rhombohedral Ca2RhIr3 (space group R-3m, no. 166) | r²SCAN | Drude plasma frequency 3.89 eV | r.m.s. Fermi speed 3.87 ×10⁵ m/s | ρ0 × λ 14.5 ×10⁻¹⁶ Ω m² | min. plasma freq. 3.39 eV | maximum plasma energy ħω_p 4.12 eV | ρ × λ (best axis) 13.1 ×10⁻¹⁶ Ω m²
orthorhombic MnPd4Pt (space group Cmmm, no. 65) | r²SCAN (remark: metallic, and in good metals electrons carry most of the heat) | K/G 2.65 | longitudinal sound velocity 4.68 km s⁻¹ | shear-wave speed cs 2.35 km s⁻¹ | mean sound speed 2.63 km s⁻¹ | Debye temperature θD 318 K | minimum lattice thermal conductivity κ_min 0.86 W/m-K
CdBeBr4 (space group P-42c) | HSE06 | calculated electronic band gap 4.3 eV
monoclinic HoErAc2O6 (space group P21/c, no. 14) | HSE06 (remark: 4f levels left out) | calculated smallest direct gap 5.93 eV | calculated energy gap including spin-orbit interaction 5.79 eV | calculated direct band gap with SOC 5.87 eV